Calculated properties

With r²SCAN, we obtain for the (0 0 1) surface plane of low cristobalite (silica) (5.3 Å film) an E_vac − E_CBM of 4.37 eV. Measurements on SiO2 (phase not stated) find an electron affinity of 0.9 eV.
Calculations on the (11-20) surface plane of rhombohedral yttrium orthoaluminate (space group R-3c) (10.6 Å film) with BLYP yield an E_vac − E_CBM of 2.02 eV.
With GGA-PBE, we obtain for a neutral Te vacancy in a sheet of Al2TeSe (36-atom cell) (remark: doubtful) an E_vac − E_CBM of 4.14 eV.
With GGA-PBEsol, we obtain for the (11-20) surface plane of trigonal Cs2PtC2 (space group P-3m1) (8.6 Å film) an E_vac − E_CBM of 1.19 eV.
With GGA-PBE, we obtain for the (1 0 0) surface plane of tetragonal hafnium silicate (space group I-4m2) (5.6 Å film) an E_vac − E_CBM of 2.66 eV.
With PBE+D3(BJ), we obtain for the (110) surface of LiF (space group Fm-3m) (4.3 Å film) an E_vac − E_CBM of 1.19 eV. When LiF (Fm-3m) is measured, the electron affinity is 1 eV (nanostructure, 15 nm nanocrystalline film on Si(001), not epitaxial, (e).
With revPBE, we obtain for the (11-20) surface plane of rhombohedral Sc2CSe (space group R-3m) (5.3 Å film) an E_vac − E_CBM of 3.17 eV.
Calculations on the (100) surface of Pb3SSeTe (space group I4mm) (8.7 Å film) with GGA-PBEsol yield an E_vac − E_CBM of 3.96 eV.
With HSE06@PBE, we obtain for a sheet of HfSeS (space group Cm) (2 layers) an E_vac − E_CBM of 4.65 eV.
Calculations on an ultrathin sheet of PtZrSnSe6 with r²SCAN yield an E_vac − E_CBM of 5.02 eV.
With PW91, we obtain for the (11-20) surface plane of trigonal Ga2AlP2Sb (space group P3m1) (4.1 Å film) an E_vac − E_CBM of 3.49 eV.
Calculations on an ultrathin sheet of zirconium molybdate with LAK yield an E_vac − E_CBM of 5.49 eV.
Calculations on the (0001) surface plane of corundum-type indium oxide (space group R-3c) (14.8 Å film) with r²SCAN yield an E_vac − E_CBM of 4.62 eV. Experiment gives In2O3 (Ia-3) an electron affinity of 4.3 eV.
With r²SCAN, we obtain for the (11-20) surface plane of trigonal SbPbAsO6 (space group P312) (7.8 Å film) an E_vac − E_CBM of 4.40 eV.
Calculations on the (11-20) surface of CuPt-ordered AlGaAs2 (space group R3m) (8.0 Å film) with HSE06@PBE yield an E_vac − E_CBM of 3.85 eV.
With GGA-PBEsol, we obtain for the (11-20) surface plane of trigonal CdZnSSe (space group P3m1) (8.2 Å film) an E_vac − E_CBM of 4.15 eV.